Calculated properties

r2SCAN+SOC predicts that the (110) face of palladium boride (Pd2B) (Pnnm) (6.9 Å thick film) (remark: doubtful: it includes the strain energy of another functional's geometry) has a surface energy per unit area of 1.46 J/m².
SevenNet-l3i5+D3(BJ) (machine-learned potential) gives orthorhombic BaCu2S2(001) (15.3 Å thick film) a surface energy per unit area of 0.84 J/m².
HSE06 predicts that the (100) face of Fe-Ni-Al compound FeNi4Al (C2/m) (11.4 Å thick film) (remark: doubtful: it includes the strain energy of another functional's geometry) has a surface energy per unit area of 1.89 J/m².
HSE06 gives the (100) surface of ScNi2P2 (I4/mmm) (5.6 Å film) (remark: doubtful: it includes the strain energy of another functional's geometry) a surface energy per unit area of 1.71 J/m².
vdW-DF2 gives the (11-20) surface of BaAgBi (P-6m2) (4.9 Å film) (remark: doubtful: it includes the strain energy of another functional's geometry) a surface energy per unit area of 0.52 J/m².
r2SCAN+SOC gives the (001) face of niobium oxide (Nb4O5) (P42/nmc) (9.6 Å thick film) (remark: doubtful: it includes the strain energy of another functional's geometry) a surface energy per unit area of 2.15 J/m².
PBEsol gives Y3AsS2(11-20) (P-3m1) (5.9 Å thick film) a surface energy per unit area of 1.27 J/m².
PBEsol predicts that Y6SiTe3S2(100) (C2/m) (10.0 Å thick film) has a surface energy per unit area of 1.30 J/m².